TlSe-type InGaSe2 [I4/mcm], (100) surface, 12.2 Å film by PBEsol+D3 (remark: doubtful) => work function Φ 5.04 eV